With HSE06 on r2SCAN geometries, we obtain for a Ga atom (neighbours O at 1.86, 1.87 and 1.98 Å; H at 1.54 Å; nearest metal Ga at 2.83 Å; 1.54 Å from the defect) at interstitial H (charge -1; as H on metal; nearest metals Ga at 1.5 Å, Ga at 3.3 Å, Zn at 3.3 Å, Ga at 3.3 Å and Ga at 3.4 Å) in amorphous oxide of Ga and Zn in the atomic ratio 2:1 (remark: such values missed their lab check; a learned potential made the glass; usually not the lowest form at this charge; includes a lasting rearrangement of the glass) a quadrupole interaction constant C_Q of the ⁷¹Ga nucleus of -33.9 MHz and an electric-field-gradient (EFG) asymmetry η of 0.81.
Calculations on a Ga atom (bonded to 5 O; 3.14 Å from the defect) at interstitial H (charge -1; as H on metal; nearest metals Ga at 1.5 Å, Ga at 2.5 Å, Ga at 3.0 Å, Ga at 3.1 Å and Ga at 3.3 Å) in amorphous oxide of In and Ga in the atomic ratio 1:2 with LAK on r2SCAN geometries (remark: such values missed their lab check; a learned potential made the glass; usually not the lowest form at this charge) yield a quadrupole interaction constant C_Q of the ⁷¹Ga nucleus of -13.5 MHz.
Calculations on a Ga atom (bonded to 5 O; 3.89 Å from the defect) at interstitial H (charge -1; as H on metal; nearest metals Ga at 1.6 Å, Ga at 2.0 Å, Ga at 3.1 Å, Ga at 3.6 Å and Ga at 3.6 Å) in Ga₂O₃ in the amorphous phase with r2SCAN (remark: such values missed their lab check; a learned potential made the glass; usually not the lowest form at this charge) yield a quadrupole interaction constant C_Q of the ⁷¹Ga nucleus of -29.3 MHz and an electric-field-gradient (EFG) asymmetry η of 0.29.
Calculations on a Ga atom (bonded to 6 O; 3.66 Å from the defect) at an O vacancy with one H 2.8 Å away (charge -1; as H on metal; the missing O was bonded to 3 Ga; the metals nearest to the vacant site are Ga at 1.5 Å, Ga at 1.6 Å, Ga at 2.3 Å, Ga at 2.9 Å and Ga at 3.1 Å) in amorphous oxide of Ga and Zn in the atomic ratio 5:1 with r2SCAN (remark: such values missed their lab check; a learned potential made the glass; metals trap two of the electrons) yield a quadrupole interaction constant C_Q of the ⁷¹Ga nucleus of -21.1 MHz and an electric-field-gradient (EFG) asymmetry η of 0.73.
Calculations on a Ga atom (bonded to 4 O; 3.50 Å from the defect) at interstitial H (charge -1; as a hydroxyl; nearest metals In at 2.3 Å, Ga at 2.5 Å, Ga at 2.6 Å, Ga at 2.7 Å and Zn at 3.0 Å) in amorphous In-Ga-Zn oxide (In:Ga:Zn = 2:3:1) with r2SCAN (remark: such values missed their lab check; a learned potential made the glass; metals trap two of the electrons, and in HSE06 such forms are almost never as stable as charge +1; includes a lasting rearrangement of the glass; the sign means little, as η is near 1) yield a quadrupole interaction constant C_Q of the ⁷¹Ga nucleus of -19.4 MHz and an electric-field-gradient (EFG) asymmetry η of 0.98.
With LAK on r2SCAN geometries, we obtain for a Ga atom (bonded to 4 O; 3.78 Å from the defect) at an O vacancy holding two H (charge 0; as two H on metals; the missing O was bonded to 2 Ga and 1 Zn; nearest metals Ga at 1.7 Å, Ga at 2.0 Å, Zn at 2.4 Å, Zn at 3.0 Å and Zn at 3.3 Å) in amorphous oxide of Ga and Zn in the atomic ratio 1:1 (remark: such values missed their lab check; a learned potential made the glass; the sign means little, as η is near 1) a quadrupole interaction constant C_Q of the ⁷¹Ga nucleus of 12.9 MHz.
Calculations on a Ga atom (bonded to 4 O; 3.42 Å from the defect) at interstitial H (charge -1; as H on metal; nearest metals In at 1.9 Å, Ga at 1.9 Å, Zn at 2.0 Å, Ga at 3.1 Å and Ga at 3.3 Å) in amorphous In-Ga-Zn oxide (In:Ga:Zn = 1:3:2) with r2SCAN (remark: such values missed their lab check; a learned potential made the glass; usually not the lowest form at this charge) yield a quadrupole interaction constant C_Q of the ⁷¹Ga nucleus of -17.1 MHz and an electric-field-gradient (EFG) asymmetry η of 0.56.
With LAK on r2SCAN geometries, we obtain for a Ga atom (bonded to 5 O at 1.79 to 2.27 Å) in amorphous InGaZnO_x (In/Ga/Zn molar ratio 1/3/6) (quenched, defect-free, sample ID 5) (remark: such values missed their lab check; a learned potential made the glass; the sign means little, as η is near 1) a quadrupole interaction constant C_Q of the ⁷¹Ga nucleus of 28.3 MHz.
Calculations on a Ga atom (bonded to 5 O at 1.91 to 2.03 Å) in amorphous In-Ga oxide (In:Ga = 1:1) (defect-free, quenched sample 8) with LAK on r2SCAN geometries (remark: such values missed their lab check; a learned potential made the glass) yield a quadrupole interaction constant C_Q of the ⁷¹Ga nucleus of 24.0 MHz.
Calculations on a Ga atom (bonded to 4 O at 1.83 to 1.95 Å) (the 3rd highest in coupling of 3 such) in amorphous InGaZnO_x (In/Ga/Zn molar ratio 1/4/1) (quenched, defect-free, sample ID 7) with r2SCAN with semicore states (remark: such values missed their lab check; a learned potential made the glass; the sign means little, as η is near 1) yield a quadrupole interaction constant C_Q of the ⁷¹Ga nucleus of 17.7 MHz.
Calculations on a Ga atom (bonded to 5 O; 3.25 Å from the defect) at interstitial H (charge -1; as H on metal; nearest metals In at 1.9 Å, In at 1.9 Å, In at 2.4 Å, In at 3.1 Å and In at 3.2 Å) in amorphous oxide of In and Ga in the atomic ratio 3:1 with LAK on r2SCAN geometries (remark: such values missed their lab check; a learned potential made the glass; usually not the lowest form at this charge) yield a quadrupole interaction constant C_Q of the ⁷¹Ga nucleus of -14.0 MHz.
With HSE06 on r2SCAN geometries, we obtain for a Ga atom (neighbours O at 1.81, 1.85, 1.98 and 2.30 Å; H at 1.66 Å; nearest metal In at 3.26 Å; 1.66 Å from the defect) at an O vacancy holding one H (charge -1; as H on metal; the missing O was bonded to 2 In, 1 Ga and 1 Zn; nearest metals Zn at 1.8 Å, Ga at 2.0 Å, In at 2.2 Å, In at 2.6 Å and In at 3.3 Å) in amorphous InGaZnO_x (In/Ga/Zn molar ratio 3/2/1) (remark: such values missed their lab check; a learned potential made the glass; it may ionize in a larger cell; metals trap two of the electrons, and in HSE06 such forms are almost never as stable as charge +1; includes a lasting rearrangement of the glass) a quadrupole interaction constant C_Q of the ⁷¹Ga nucleus of -22.1 MHz and an electric-field-gradient (EFG) asymmetry η of 0.78.